Simulation summary

| crystal | space group | case | functional | remark | result |
|---|---|---|---|---|---|
| double perovskite MoNiBa₂O₆ | Fm3̄m, #225 | - | r²SCAN+U | - | maximum phonon frequency 778 cm^-1; average phonon wavenumber 312 cm^-1; Debye temperature from the mean phonon frequency 599 K; largest gap in the phonon spectrum 107 cm^-1; zero-point vibrational energy (ZPVE) 58.1 meV per atom; c_V(298 K) 0.383 J g⁻¹ K⁻¹ |
| MoTiCu₆Se₈ | P4̄2m, #111 | at a temperature of 300 K | DFT-r2SCAN | - | frequency ω at which the normalized cumulative κ_L reaches 50% 32 cm^-1; frequency ω at which the normalized cumulative κ_L reaches 90% 66 cm^-1 |
| ZrHf₂N₄ | Cmcm, #63 | electron transport | HSE06 + spin-orbit coupling | - | Seebeck coefficient S at T = 600 K and doping concentration 1e+18 cm⁻³ -535 μV K⁻¹; Seebeck coefficient S at T = 600 K and doping concentration 1e+19 cm⁻³ -343 μV K⁻¹; Seebeck coefficient S at T = 600 K and doping concentration 1e+20 cm⁻³ -157 μV K⁻¹; Seebeck coefficient S at T = 600 K and doping concentration 1e+21 cm⁻³ -39 μV K⁻¹ |
| CuMn2CrO6 | P1 | - | r²SCAN+U | - | Cr rms displacement from equilibrium along a, ⟨u_a²⟩^(1/2), at 298 K 0.056 Å; RMS atomic displacement (Cr, b axis, 298 K) 0.057 Å; u_rms,∥c(Cr, 298 K) 0.058 Å; O rms displacement from equilibrium along a, ⟨u_a²⟩^(1/2), at 298 K 0.069 Å; RMS atomic displacement (O, b axis, 298 K) 0.069 Å; u_rms,∥c(O, 298 K) 0.071 Å |
| NbTaO₅ | Cc, #9 | - | DFT-r2SCAN | - | stiffness matrix element C11 252 GPa; stiffness matrix element C12 111 GPa; stiffness matrix element C13 109 GPa; stiffness matrix element C22 205 GPa; stiffness matrix element C23 55.7 GPa; stiffness matrix element C33 165 GPa |
| MgSrBaP₂ | Cmc2₁, #36 | - | r²SCAN+rVV10 | - | one-dimensional r.m.s. amplitude of vibration of barium atoms at 0 K 0.041 Å; one-dimensional r.m.s. amplitude of vibration of strontium atoms at 0 K 0.043 Å; one-dimensional r.m.s. amplitude of vibration of magnesium atoms at 0 K 0.058 Å; one-dimensional r.m.s. amplitude of vibration of phosphorus atoms at 0 K 0.053 Å |
| Sr₃AsN | Pnma, #62 | - | r²SCAN+rVV10 and r²SCAN | - | mean longitudinal optical phonon energy 34 meV |
| AlSrSiN₃ | P2₁, #4 | - | DFT-r2SCAN | signs depend on the cell's orientation | e14 coefficient -0.25 C/m2; e16 coefficient 0.34 C/m2; e21 coefficient 0.30 C/m2; e22 coefficient 0.02 C/m2; e23 coefficient 0.20 C/m2; e25 coefficient -0.12 C/m2 |
| ZnCrSF5 | P1 | - | DFT-HSE06 | - | electronic part of the relative permittivity (ε_el) 2.40; refractive index (RI) 1.55; linear birefringence 0.135; electronic zero-frequency reflectivity R(0) 0.046; electronic polarizability α_e 9.80 Å³ per formula unit |
| In₂Ca₃As₄ | Pnnm, #58 | electron transport | HSE06 + spin-orbit coupling | - | peak thermoelectric power factor per relaxation time at 300 K for a thermopower magnitude of 100 μV/K or more 1.2 ×10¹⁰ W/(m K² s) |
| α-zinc metaphosphate | - | - | DFT-r2SCAN | - | pressure shift rate of the highest-frequency vibrational mode 4.8 cm-1/GPa; γ_i of the highest-frequency mode 0.32; lowest mode Grüneisen parameter γ_i, excluding modes below 50 cm-1 -0.8; K_0 84 GPa |
| NaMgSb | P4/nmm | at 300 K | r²SCAN+rVV10 | - | frequency ω at which the normalized cumulative κ_L reaches 50% 45 cm^-1; frequency ω at which the normalized cumulative κ_L reaches 90% 226 cm^-1 |
| V₂P₄S₁₃ | P1̄, #2 | - | r²SCAN+rVV10 and HSE06 | - | max. polar LO freq. 646 cm^-1 |
| Pt₂BaS₃ | P4₁2₁2, #92 | at a temperature of 300 K | DFT-r2SCAN | - | phononic part of the thermal conductivity for heat flow along the crystallographic a axis 1.6 W/m·K; b-direction phonon thermal conductivity k_ph 1.6 W/m·K; LTC along the c-axis 1.2 W/m·K |
| Mn₂CoSr₄O₉ | P1, #1 | - | r²SCAN+U | - | average on-site force constant of Sr 120 N/m; average on-site force constant of Co 133 N/m; average on-site force constant of Mn 486 N/m; average on-site force constant of O 178 N/m |
| AgCu₇ | P4/mmm, #123 | - | DFT-r2SCAN | - | plasma frequency 8.7 eV; root-mean-square Fermi velocity 1.12 ×10⁶ m/s; N(E_F) for both spins 0.28 per eV per atom; Eliashberg coupling constant λ 0.15; transport EPC parameter 0.15; phonon energy at which the cumulative transport electron-phonon coupling reaches half its total 17 meV |
| AlGeS | R3̄m, #166 | electron transport | HSE06 + spin-orbit coupling | - | Seebeck coefficient S at T = 900 K and doping concentration 1e+18 cm⁻³ -233 μV K⁻¹; Seebeck coefficient S at T = 900 K and doping concentration 1e+19 cm⁻³ -485 μV K⁻¹; Seebeck coefficient S at T = 900 K and doping concentration 1e+20 cm⁻³ -304 μV K⁻¹; Seebeck coefficient S at T = 900 K and doping concentration 1e+21 cm⁻³ -133 μV K⁻¹ |
| ordered ZnSe₀.₂S₀.₈ | I4̄m2, #119 | at a temperature of 300 K | DFT-r2SCAN | - | median MFP of heat-carrying phonons 230 nm; median group velocity of heat-carrying phonons 2.7 km s⁻¹; median relaxation time τ of the heat carriers 77 ps |
| BaCaFeF7 | P2/c | - | r²SCAN+U | - | maximum phonon frequency 594 cm^-1; average phonon wavenumber 251 cm^-1; Debye temperature from the mean phonon frequency 481 K; largest gap in the phonon spectrum 31 cm^-1; zero-point vibrational energy (ZPVE) 46.6 meV per atom; c_V(298 K) 0.590 J g⁻¹ K⁻¹ |
| ZrBa₂Te₂S₂ | I4/mmm, #139 | at a temperature of 600 K | r²SCAN+rVV10 | - | κ_lat 1.5 W/m·K; isotopically pure lattice thermal conductivity 1.5 W/m·K; phonon thermal conductivity κ_ph in grains of size 100 nm 1.3 W/m·K; phonon thermal diffusivity D_ph 1.1 mm²/s; C_V/V 1.30 MJ/(m³ K); heat-capacity-weighted anharmonic phonon linewidth as a percentage of frequency 7.1 |
| NbBiBaO₆ | P3̄1c, #163 | - | DFT-r2SCAN | without LO-TO splitting | top zone-centre optical mode 689 cm^-1 |
| pyrophanite (MnTiO3) | R-3 | at 300 K | r²SCAN+U | - | median MFP of heat-carrying phonons 48 nm; median group velocity of heat-carrying phonons 3.9 km s⁻¹; median relaxation time τ of the heat carriers 9.7 ps |
| Sc3AsTe3 | P63/m | - | r²SCAN+rVV10 | - | average phonon frequency of the Sc atoms 192 cm^-1; average phonon frequency of the As atoms 149 cm^-1; average phonon frequency of the Te atoms 102 cm^-1 |
| Sn₂Zr | Fddd, #70 | - | PBEsol + spin-orbit coupling | - | ħω_p,a 4.7 eV; b-axis plasma energy 4.5 eV; ħω_p,c 4.3 eV |